[binary-encounter-Bethe (BEB) theory on Hartree-Fock orbitals with an ωB97M-V threshold] gaseous WF2(NH2), name: amidodifluorotungsten (remark: not checked against measurements; Hartree-Fock's electronic state may differ from DFT's; a ground state's spin is unsure): electron-impact ionization rate constant (Maxwellian EEDF, T_e = 2 eV) = 3.6e-16 m³/s, electron-impact ionization rate constant (Maxwellian EEDF, T_e = 3 eV) = 2.2e-15 m³/s, electron-impact ionization rate constant (Maxwellian EEDF, T_e = 5 eV) = 1.2e-14 m³/s, electron-impact ionization rate constant (Maxwellian EEDF, T_e = 10 eV) = 5.8e-14 m³/s
[binary-encounter-Bethe (BEB) theory on Hartree-Fock orbitals with an ωB97M-V threshold] gaseous IrCl(CO)2, name: dicarbonylchloroiridium (remark: not checked against measurements; Hartree-Fock's electronic state may differ from DFT's): electron-impact ionization rate constant (Maxwellian EEDF, T_e = 2 eV) = 2.7e-16 m³/s, electron-impact ionization rate constant (Maxwellian EEDF, T_e = 3 eV) = 2.3e-15 m³/s, electron-impact ionization rate constant (Maxwellian EEDF, T_e = 5 eV) = 1.5e-14 m³/s, electron-impact ionization rate constant (Maxwellian EEDF, T_e = 10 eV) = 8.2e-14 m³/s
[binary-encounter-Bethe (BEB) theory on Hartree-Fock orbitals with an ωB97M-V threshold] gaseous SnH3(OH), name: trihydrido(hydroxo)tin (remark: not checked against measurements): electron-impact ionization rate constant (Maxwellian EEDF, T_e = 2 eV) = 1.3e-16 m³/s, electron-impact ionization rate constant (Maxwellian EEDF, T_e = 3 eV) = 1.2e-15 m³/s, electron-impact ionization rate constant (Maxwellian EEDF, T_e = 5 eV) = 8.5e-15 m³/s, electron-impact ionization rate constant (Maxwellian EEDF, T_e = 10 eV) = 4.6e-14 m³/s
[binary-encounter-Bethe (BEB) theory on Hartree-Fock orbitals with an ωB97M-V threshold] gaseous PH2(NEt2), name: (diethylamino)phosphine (remark: not checked against measurements): electron-impact ionization rate constant (Maxwellian EEDF, T_e = 2 eV) = 5.5e-16 m³/s, electron-impact ionization rate constant (Maxwellian EEDF, T_e = 3 eV) = 3.8e-15 m³/s, electron-impact ionization rate constant (Maxwellian EEDF, T_e = 5 eV) = 2.3e-14 m³/s, electron-impact ionization rate constant (Maxwellian EEDF, T_e = 10 eV) = 1.2e-13 m³/s
[binary-encounter-Bethe (BEB) theory on Hartree-Fock orbitals with an ωB97M-V threshold] gaseous Ga(allyl)3, name: tris(allyl)gallium (remark: not checked against measurements): electron-impact ionization rate constant (Maxwellian EEDF, T_e = 2 eV) = 9.5e-16 m³/s, electron-impact ionization rate constant (Maxwellian EEDF, T_e = 3 eV) = 6.3e-15 m³/s, electron-impact ionization rate constant (Maxwellian EEDF, T_e = 5 eV) = 3.6e-14 m³/s, electron-impact ionization rate constant (Maxwellian EEDF, T_e = 10 eV) = 1.8e-13 m³/s
[binary-encounter-Bethe (BEB) theory on Hartree-Fock orbitals with an ωB97M-V threshold] gaseous AlH(NHtBu), name: (tert-butylamido)hydridoaluminium (remark: not checked against measurements): electron-impact ionization rate constant (Maxwellian EEDF, T_e = 2 eV) = 8.4e-16 m³/s, electron-impact ionization rate constant (Maxwellian EEDF, T_e = 3 eV) = 4.8e-15 m³/s, electron-impact ionization rate constant (Maxwellian EEDF, T_e = 5 eV) = 2.6e-14 m³/s, electron-impact ionization rate constant (Maxwellian EEDF, T_e = 10 eV) = 1.2e-13 m³/s
[binary-encounter-Bethe (BEB) theory on Hartree-Fock orbitals with an ωB97M-V threshold] gaseous MgCp(NHMe), name: (cyclopentadienyl)(methylamido)magnesium (remark: not checked against measurements): electron-impact ionization rate constant (Maxwellian EEDF, T_e = 2 eV) = 1.1e-15 m³/s, electron-impact ionization rate constant (Maxwellian EEDF, T_e = 3 eV) = 6.4e-15 m³/s, electron-impact ionization rate constant (Maxwellian EEDF, T_e = 5 eV) = 3.2e-14 m³/s, electron-impact ionization rate constant (Maxwellian EEDF, T_e = 10 eV) = 1.5e-13 m³/s
[binary-encounter-Bethe (BEB) theory on Hartree-Fock orbitals with an ωB97M-V threshold] gaseous GeH3Br, name: bromogermane (remark: not checked against measurements): electron-impact ionization rate constant (Maxwellian EEDF, T_e = 2 eV) = 2.7e-16 m³/s, electron-impact ionization rate constant (Maxwellian EEDF, T_e = 3 eV) = 2.3e-15 m³/s, electron-impact ionization rate constant (Maxwellian EEDF, T_e = 5 eV) = 1.5e-14 m³/s, electron-impact ionization rate constant (Maxwellian EEDF, T_e = 10 eV) = 7.1e-14 m³/s
[binary-encounter-Bethe (BEB) theory on Hartree-Fock orbitals with an ωB97M-V threshold] gaseous NiOI, name: iodooxonickel (remark: not checked against measurements; its ionization threshold is unsure; Hartree-Fock's electronic state may differ from DFT's): electron-impact ionization rate constant (Maxwellian EEDF, T_e = 2 eV) = 4.5e-16 m³/s, electron-impact ionization rate constant (Maxwellian EEDF, T_e = 3 eV) = 3.2e-15 m³/s, electron-impact ionization rate constant (Maxwellian EEDF, T_e = 5 eV) = 1.7e-14 m³/s, electron-impact ionization rate constant (Maxwellian EEDF, T_e = 10 eV) = 7.6e-14 m³/s
[binary-encounter-Bethe (BEB) theory on Hartree-Fock orbitals with an ωB97M-V threshold] gaseous RhH(PF3)4, name: hydridotetrakis(trifluorophosphine)rhodium (remark: not checked against measurements; Hartree-Fock's electronic state may differ from DFT's): electron-impact ionization rate constant (Maxwellian EEDF, T_e = 2 eV) = 2.8e-16 m³/s, electron-impact ionization rate constant (Maxwellian EEDF, T_e = 3 eV) = 2.2e-15 m³/s, electron-impact ionization rate constant (Maxwellian EEDF, T_e = 5 eV) = 1.6e-14 m³/s, electron-impact ionization rate constant (Maxwellian EEDF, T_e = 10 eV) = 1e-13 m³/s
[binary-encounter-Bethe (BEB) theory on Hartree-Fock orbitals with an ωB97M-V threshold] gaseous GeF4(OH2), name: aquatetrafluorogermanium (remark: not checked against measurements): electron-impact ionization rate constant (Maxwellian EEDF, T_e = 2 eV) = 1.1e-17 m³/s, electron-impact ionization rate constant (Maxwellian EEDF, T_e = 3 eV) = 2.3e-16 m³/s, electron-impact ionization rate constant (Maxwellian EEDF, T_e = 5 eV) = 3.1e-15 m³/s, electron-impact ionization rate constant (Maxwellian EEDF, T_e = 10 eV) = 2.9e-14 m³/s
[binary-encounter-Bethe (BEB) theory on Hartree-Fock orbitals with an ωB97M-V threshold] gaseous SOBr, name: bromooxosulfur (remark: not checked against measurements): electron-impact ionization rate constant (Maxwellian EEDF, T_e = 2 eV) = 1.7e-16 m³/s, electron-impact ionization rate constant (Maxwellian EEDF, T_e = 3 eV) = 1.5e-15 m³/s, electron-impact ionization rate constant (Maxwellian EEDF, T_e = 5 eV) = 1e-14 m³/s, electron-impact ionization rate constant (Maxwellian EEDF, T_e = 10 eV) = 5.4e-14 m³/s
[binary-encounter-Bethe (BEB) theory on Hartree-Fock orbitals with an ωB97M-V threshold] gaseous Te(OH)(OMe), name: hydroxo(methoxo)tellurium (remark: not checked against measurements): electron-impact ionization rate constant (Maxwellian EEDF, T_e = 2 eV) = 5.1e-16 m³/s, electron-impact ionization rate constant (Maxwellian EEDF, T_e = 3 eV) = 3.1e-15 m³/s, electron-impact ionization rate constant (Maxwellian EEDF, T_e = 5 eV) = 1.6e-14 m³/s, electron-impact ionization rate constant (Maxwellian EEDF, T_e = 10 eV) = 7.6e-14 m³/s
[binary-encounter-Bethe (BEB) theory on Hartree-Fock orbitals with an ωB97M-V threshold] gaseous AlFBr2, name: dibromofluoroaluminium (remark: not checked against measurements): electron-impact ionization rate constant (Maxwellian EEDF, T_e = 2 eV) = 1.9e-16 m³/s, electron-impact ionization rate constant (Maxwellian EEDF, T_e = 3 eV) = 1.9e-15 m³/s, electron-impact ionization rate constant (Maxwellian EEDF, T_e = 5 eV) = 1.4e-14 m³/s, electron-impact ionization rate constant (Maxwellian EEDF, T_e = 10 eV) = 7.5e-14 m³/s
[binary-encounter-Bethe (BEB) theory on Hartree-Fock orbitals with an ωB97M-V threshold] gaseous TiMeCl2, name: dichloro(methyl)titanium (remark: not checked against measurements; Hartree-Fock's electronic state may differ from DFT's): electron-impact ionization rate constant (Maxwellian EEDF, T_e = 2 eV) = 2.5e-16 m³/s, electron-impact ionization rate constant (Maxwellian EEDF, T_e = 3 eV) = 2.2e-15 m³/s, electron-impact ionization rate constant (Maxwellian EEDF, T_e = 5 eV) = 1.6e-14 m³/s, electron-impact ionization rate constant (Maxwellian EEDF, T_e = 10 eV) = 8.5e-14 m³/s
[binary-encounter-Bethe (BEB) theory on Hartree-Fock orbitals with an ωB97M-V threshold] gaseous Hf(NEtMe), name: (ethylmethylamido)hafnium (remark: not checked against measurements; Hartree-Fock's electronic state may differ from DFT's): electron-impact ionization rate constant (Maxwellian EEDF, T_e = 2 eV) = 3e-15 m³/s, electron-impact ionization rate constant (Maxwellian EEDF, T_e = 3 eV) = 1.2e-14 m³/s, electron-impact ionization rate constant (Maxwellian EEDF, T_e = 5 eV) = 4.5e-14 m³/s, electron-impact ionization rate constant (Maxwellian EEDF, T_e = 10 eV) = 1.6e-13 m³/s
[binary-encounter-Bethe (BEB) theory on Hartree-Fock orbitals with an ωB97M-V threshold] gaseous InCl2(dmp), name: dichloro(3-dimethylaminopropyl)indium (remark: not checked against measurements): electron-impact ionization rate constant (Maxwellian EEDF, T_e = 2 eV) = 4.6e-16 m³/s, electron-impact ionization rate constant (Maxwellian EEDF, T_e = 3 eV) = 4.1e-15 m³/s, electron-impact ionization rate constant (Maxwellian EEDF, T_e = 5 eV) = 2.9e-14 m³/s, electron-impact ionization rate constant (Maxwellian EEDF, T_e = 10 eV) = 1.6e-13 m³/s
[binary-encounter-Bethe (BEB) theory on Hartree-Fock orbitals with an ωB97M-V threshold] gaseous ZnMe(nPr), name: methyl(propyl)zinc (remark: not checked against measurements): electron-impact ionization rate constant (Maxwellian EEDF, T_e = 2 eV) = 3.6e-16 m³/s, electron-impact ionization rate constant (Maxwellian EEDF, T_e = 3 eV) = 2.8e-15 m³/s, electron-impact ionization rate constant (Maxwellian EEDF, T_e = 5 eV) = 1.8e-14 m³/s, electron-impact ionization rate constant (Maxwellian EEDF, T_e = 10 eV) = 9.6e-14 m³/s
[binary-encounter-Bethe (BEB) theory on Hartree-Fock orbitals with an ωB97M-V threshold] gaseous AlH2Ph, name: dihydrido(phenyl)aluminium (remark: not checked against measurements): electron-impact ionization rate constant (Maxwellian EEDF, T_e = 2 eV) = 5.7e-16 m³/s, electron-impact ionization rate constant (Maxwellian EEDF, T_e = 3 eV) = 4.2e-15 m³/s, electron-impact ionization rate constant (Maxwellian EEDF, T_e = 5 eV) = 2.5e-14 m³/s, electron-impact ionization rate constant (Maxwellian EEDF, T_e = 10 eV) = 1.2e-13 m³/s
[binary-encounter-Bethe (BEB) theory on Hartree-Fock orbitals with an ωB97M-V threshold] gaseous Te(OH)(OEt), name: ethoxo(hydroxo)tellurium (remark: not checked against measurements): electron-impact ionization rate constant (Maxwellian EEDF, T_e = 2 eV) = 5.5e-16 m³/s, electron-impact ionization rate constant (Maxwellian EEDF, T_e = 3 eV) = 3.4e-15 m³/s, electron-impact ionization rate constant (Maxwellian EEDF, T_e = 5 eV) = 1.9e-14 m³/s, electron-impact ionization rate constant (Maxwellian EEDF, T_e = 10 eV) = 9.1e-14 m³/s
[binary-encounter-Bethe (BEB) theory on Hartree-Fock orbitals with an ωB97M-V threshold] gaseous IrO3, name: iridium trioxide (remark: not checked against measurements; its ionization threshold is unsure; Hartree-Fock's electronic state may differ from DFT's): electron-impact ionization rate constant (Maxwellian EEDF, T_e = 2 eV) = 6.2e-17 m³/s, electron-impact ionization rate constant (Maxwellian EEDF, T_e = 3 eV) = 7e-16 m³/s, electron-impact ionization rate constant (Maxwellian EEDF, T_e = 5 eV) = 6e-15 m³/s, electron-impact ionization rate constant (Maxwellian EEDF, T_e = 10 eV) = 4e-14 m³/s
[binary-encounter-Bethe (BEB) theory on Hartree-Fock orbitals with an ωB97M-V threshold] gaseous BrF5, name: bromine pentafluoride (remark: not checked against measurements): electron-impact ionization rate constant (Maxwellian EEDF, T_e = 2 eV) = 1e-17 m³/s, electron-impact ionization rate constant (Maxwellian EEDF, T_e = 3 eV) = 1.9e-16 m³/s, electron-impact ionization rate constant (Maxwellian EEDF, T_e = 5 eV) = 2.5e-15 m³/s, electron-impact ionization rate constant (Maxwellian EEDF, T_e = 10 eV) = 2.4e-14 m³/s
[binary-encounter-Bethe (BEB) theory on Hartree-Fock orbitals with an ωB97M-V threshold] gaseous Mg(NMe2), name: (dimethylamido)magnesium (remark: not checked against measurements): electron-impact ionization rate constant (Maxwellian EEDF, T_e = 2 eV) = 1.3e-15 m³/s, electron-impact ionization rate constant (Maxwellian EEDF, T_e = 3 eV) = 6.3e-15 m³/s, electron-impact ionization rate constant (Maxwellian EEDF, T_e = 5 eV) = 2.7e-14 m³/s, electron-impact ionization rate constant (Maxwellian EEDF, T_e = 10 eV) = 1e-13 m³/s
[binary-encounter-Bethe (BEB) theory on Hartree-Fock orbitals with an ωB97M-V threshold] gaseous RhFCl, name: chlorofluororhodium (remark: not checked against measurements; Hartree-Fock's electronic state may differ from DFT's): electron-impact ionization rate constant (Maxwellian EEDF, T_e = 2 eV) = 1.6e-16 m³/s, electron-impact ionization rate constant (Maxwellian EEDF, T_e = 3 eV) = 1.4e-15 m³/s, electron-impact ionization rate constant (Maxwellian EEDF, T_e = 5 eV) = 1e-14 m³/s, electron-impact ionization rate constant (Maxwellian EEDF, T_e = 10 eV) = 5.5e-14 m³/s
[binary-encounter-Bethe (BEB) theory on Hartree-Fock orbitals with an ωB97M-V threshold] gaseous GaMe2(OiPr), name: isopropoxodimethylgallium (remark: not checked against measurements): electron-impact ionization rate constant (Maxwellian EEDF, T_e = 2 eV) = 3e-16 m³/s, electron-impact ionization rate constant (Maxwellian EEDF, T_e = 3 eV) = 2.7e-15 m³/s, electron-impact ionization rate constant (Maxwellian EEDF, T_e = 5 eV) = 2e-14 m³/s, electron-impact ionization rate constant (Maxwellian EEDF, T_e = 10 eV) = 1.1e-13 m³/s
[binary-encounter-Bethe (BEB) theory on Hartree-Fock orbitals with an ωB97M-V threshold] gaseous GeH(NH2)2, name: diamidohydridogermanium (remark: not checked against measurements): electron-impact ionization rate constant (Maxwellian EEDF, T_e = 2 eV) = 5.1e-16 m³/s, electron-impact ionization rate constant (Maxwellian EEDF, T_e = 3 eV) = 2.9e-15 m³/s, electron-impact ionization rate constant (Maxwellian EEDF, T_e = 5 eV) = 1.5e-14 m³/s, electron-impact ionization rate constant (Maxwellian EEDF, T_e = 10 eV) = 6.8e-14 m³/s
[binary-encounter-Bethe (BEB) theory on Hartree-Fock orbitals with an ωB97M-V threshold] gaseous NMe, name: methylnitrogen (remark: not checked against measurements): electron-impact ionization rate constant (Maxwellian EEDF, T_e = 2 eV) = 6.4e-17 m³/s, electron-impact ionization rate constant (Maxwellian EEDF, T_e = 3 eV) = 6.1e-16 m³/s, electron-impact ionization rate constant (Maxwellian EEDF, T_e = 5 eV) = 4.6e-15 m³/s, electron-impact ionization rate constant (Maxwellian EEDF, T_e = 10 eV) = 2.7e-14 m³/s
[binary-encounter-Bethe (BEB) theory on Hartree-Fock orbitals with an ωB97M-V threshold] gaseous GaMe(NMe3), name: methyl(trimethylamine)gallium (remark: not checked against measurements): electron-impact ionization rate constant (Maxwellian EEDF, T_e = 2 eV) = 1.3e-15 m³/s, electron-impact ionization rate constant (Maxwellian EEDF, T_e = 3 eV) = 6.5e-15 m³/s, electron-impact ionization rate constant (Maxwellian EEDF, T_e = 5 eV) = 3e-14 m³/s, electron-impact ionization rate constant (Maxwellian EEDF, T_e = 10 eV) = 1.3e-13 m³/s
[binary-encounter-Bethe (BEB) theory on Hartree-Fock orbitals with an ωB97M-V threshold] gaseous AuCl(PH3), name: chloro(phosphine)gold (remark: not checked against measurements; Hartree-Fock's electronic state may differ from DFT's): electron-impact ionization rate constant (Maxwellian EEDF, T_e = 2 eV) = 4.5e-16 m³/s, electron-impact ionization rate constant (Maxwellian EEDF, T_e = 3 eV) = 3.4e-15 m³/s, electron-impact ionization rate constant (Maxwellian EEDF, T_e = 5 eV) = 2.1e-14 m³/s, electron-impact ionization rate constant (Maxwellian EEDF, T_e = 10 eV) = 1e-13 m³/s
[binary-encounter-Bethe (BEB) theory on Hartree-Fock orbitals with an ωB97M-V threshold] gaseous Al(OH), name: hydroxoaluminium (remark: not checked against measurements): electron-impact ionization rate constant (Maxwellian EEDF, T_e = 2 eV) = 3.6e-16 m³/s, electron-impact ionization rate constant (Maxwellian EEDF, T_e = 3 eV) = 2.3e-15 m³/s, electron-impact ionization rate constant (Maxwellian EEDF, T_e = 5 eV) = 1.1e-14 m³/s, electron-impact ionization rate constant (Maxwellian EEDF, T_e = 10 eV) = 4.6e-14 m³/s
[binary-encounter-Bethe (BEB) theory on Hartree-Fock orbitals with an ωB97M-V threshold] gaseous ZnS, name: zinc monosulfide (remark: not checked against measurements): electron-impact ionization rate constant (Maxwellian EEDF, T_e = 2 eV) = 8.9e-16 m³/s, electron-impact ionization rate constant (Maxwellian EEDF, T_e = 3 eV) = 5.1e-15 m³/s, electron-impact ionization rate constant (Maxwellian EEDF, T_e = 5 eV) = 2.3e-14 m³/s, electron-impact ionization rate constant (Maxwellian EEDF, T_e = 10 eV) = 8.5e-14 m³/s
[binary-encounter-Bethe (BEB) theory on Hartree-Fock orbitals with an ωB97M-V threshold] gaseous LuF2, name: lutetium difluoride (remark: not checked against measurements; Hartree-Fock's electronic state may differ from DFT's): electron-impact ionization rate constant (Maxwellian EEDF, T_e = 2 eV) = 6.1e-16 m³/s, electron-impact ionization rate constant (Maxwellian EEDF, T_e = 3 eV) = 2.7e-15 m³/s, electron-impact ionization rate constant (Maxwellian EEDF, T_e = 5 eV) = 1.1e-14 m³/s, electron-impact ionization rate constant (Maxwellian EEDF, T_e = 10 eV) = 4.2e-14 m³/s